Calculated properties

compound	symmetry	theory	result
triclinic Ca2Mg(PO4)2·2H2O	P-1	r2SCAN	nearest neighbours (H–O) 0.99 Å; nearest neighbours (P–O) 1.52 Å; nearest neighbours (Mg–O) 2.00 Å; nearest neighbours (Ca–O) 2.36 Å
monoclinic LaCu2F6	C2/m	r2SCAN	nearest neighbours (Cu–F) 1.95 Å; nearest neighbours (La–F) 2.34 Å
orthorhombic RhPS	Pca2_1	r2SCAN	nearest neighbours (P–S) 2.16 Å; nearest neighbours (Rh–P) 2.33 Å
monoclinic Ba4La2RuSbO12	C2/m	r2SCAN	nearest neighbours (Ru–O) 1.96 Å; nearest neighbours (Sb–O) 1.99 Å; nearest neighbours (La–O) 2.35 Å; nearest neighbours (Ba–O) 2.74 Å
monoclinic Ru(SO4)2	C2/m	r²SCAN+rVV10	nearest neighbours (S–O) 1.41 Å; nearest neighbours (Ru–O) 1.96 Å
AlCrSbO6	P42nm	r²SCAN+U	nearest neighbours (Al–O) 1.89 Å; nearest neighbours (Cr–O) 1.90 Å; nearest neighbours (Sb–O) 1.97 Å
monoclinic InTa3O9	P2_1/m	r2SCAN	nearest neighbours (Ta–O) 1.83 Å; nearest neighbours (In–O) 2.18 Å
α-Zn3(PO4)2	C2/c	r2SCAN	nearest neighbours (P–O) 1.52 Å; nearest neighbours (Zn–O) 1.89 Å
Pb2UTeO8	P21/c	r2SCAN	nearest neighbours (U–O) 1.85 Å; nearest neighbours (Te–O) 1.91 Å; nearest neighbours (Pb–O) 2.38 Å
triclinic Y3AuO6	P-1	r2SCAN	nearest neighbours (Au–O) 2.00 Å; nearest neighbours (Y–O) 2.21 Å
monoclinic Ba3Zn2As4	C2/m	r²SCAN+rVV10	nearest neighbours (As–As) 2.47 Å; nearest neighbours (Zn–As) 2.56 Å; nearest neighbours (Ba–As) 3.20 Å
Ag2CdSiTe2Se2	C2	r²SCAN+rVV10	nearest neighbours (Si–Se) 2.29 Å; nearest neighbours (Si–Te) 2.53 Å; nearest neighbours (Ag–Se) 2.61 Å; nearest neighbours (Cd–Se) 2.71 Å
trigonal ZrCu2P2	P-3m1	r2SCAN	nearest neighbours (Cu–P) 2.29 Å; nearest neighbours (Zr–P) 2.69 Å
SrSbF7	P-1	r2SCAN	nearest neighbours (Sb–F) 1.87 Å; nearest neighbours (Sr–F) 2.42 Å
Hf2GaN	P63/mmc	r2SCAN	nearest neighbours (Hf–N) 2.24 Å; nearest neighbours (Hf–Ga) 2.87 Å
ZrSe2S	P21/m	r²SCAN+rVV10	nearest neighbours (Se–Se) 2.34 Å; nearest neighbours (Zr–S) 2.60 Å
cubic RbMnF3	-	r²SCAN+U	nearest neighbours (Mn–F) 2.12 Å; nearest neighbours (Rb–F) 3.00 Å
monoclinic CrSnO4	C2/m	r²SCAN+U	nearest neighbours (Cr–O) 1.89 Å; nearest neighbours (Sn–O) 2.03 Å
δ′-NbN	P6_3/mmc	r2SCAN	nearest neighbours (Nb–N) 2.21 Å
rhombohedral Rh3InPbS2	R-3m	r2SCAN	nearest neighbours (Rh–S) 2.29 Å; nearest neighbours (Rh–Pb) 2.82 Å; nearest neighbours (Rh–In) 2.84 Å
monoclinic Ba2Ta6O15(SeO3)2	C2/m	r2SCAN	nearest neighbours (Se–O) 1.71 Å; nearest neighbours (Ta–O) 1.85 Å; nearest neighbours (Ba–O) 2.74 Å
C15 YbNi2	-	r2SCAN	nearest neighbours (Ni–Ni) 2.49 Å; nearest neighbours (Yb–Ni) 2.92 Å
monoclinic InWO4	P2_1/c	r²SCAN+U	nearest neighbours (W–O) 1.95 Å; nearest neighbours (In–O) 2.12 Å
Cu2HgGeSe3S	Cm	r2SCAN	nearest neighbours (Cu–S) 2.26 Å; nearest neighbours (Ge–S) 2.28 Å; nearest neighbours (Ge–Se) 2.40 Å; nearest neighbours (Hg–S) 2.62 Å
rhombohedral ZnNi4O8	R-3m	r²SCAN+U	nearest neighbours (Ni–O) 1.87 Å; nearest neighbours (Zn–O) 2.10 Å
portlandite Ca(OH)2	-	r²SCAN+rVV10	nearest neighbours (O–H) 0.96 Å; nearest neighbours (Ca–O) 2.36 Å
rhombohedral CaGeF6	R-3	r2SCAN	nearest neighbours (Ge–F) 1.80 Å; nearest neighbours (Ca–F) 2.26 Å
rhombohedral CsPbF3	-	r2SCAN	nearest neighbours (Pb–F) 2.32 Å; nearest neighbours (Cs–F) 3.07 Å
LiSbS2	C2/c	r2SCAN	nearest neighbours (Sb–S) 2.46 Å; nearest neighbours (Li–S) 2.69 Å
monoclinic Tb2OS2	P2_1/c	r2SCAN	nearest neighbours (Tb–O) 2.26 Å; nearest neighbours (Tb–S) 2.75 Å
orthorhombic CdGeN2	Pna2_1	r2SCAN	nearest neighbours (Ge–N) 1.85 Å; nearest neighbours (Cd–N) 2.25 Å
monoclinic Ca2ScMoO6	P2_1/c	r²SCAN+U	nearest neighbours (Mo–O) 1.91 Å; nearest neighbours (Sc–O) 2.07 Å; nearest neighbours (Ca–O) 2.31 Å